Calculated properties

- hydrogen-free silicon oxycarbide glass with 9 atomic percent carbon (simulated as Si$_{42}$C$_{10}$O$_{64}$), reaction Si-O + H2S → Si-SH + H-O of one molecule with one Si-O bond, at one 1.67 Å bond picked for a low transition state and for a low product, with the attacked Si bonded to 4 O, and the leaving O to 2 Si at an angle of 133° to the bond, in the product: r2SCAN+rVV10 (remark: the glass is a bond-switching model) leaving-group distance d(Si–O_lg) at the attacked Si 2.88 Å, distance from the molecule-derived S to the attacked Si site 2.12 Å, distance d(S–H) between the molecule's S and the H being transferred 3.21 Å, distance d(O–H) between the leaving and transferred atoms 0.97 Å
- low-density a-SiO$_{2}$, reaction Si-O + HCl → Si-Cl + H-O of one molecule with one Si-O bond, at the transition state for a single 1.64 Å bond picked because its product lies low, with 4 O on the attacked Si and 2 Si on the leaving O at 134° to the bond: r2SCAN+rVV10 (remark: the glass is a bond-switching model) leaving-group distance d(Si–O_lg) at the attacked Si 1.88 Å, distance from the molecule-derived Cl to the attacked Si site 2.43 Å, distance d(Cl–H) between the molecule's Cl and the H being transferred 1.89 Å, distance d(O–H) between the leaving and transferred atoms 1.02 Å